crystal; space group; functional; electron band mass [m_0]
Ga1 H1 Na1 P1; P3m1, trigonal; PBEsol+D3(BJ)+SOC; 0.30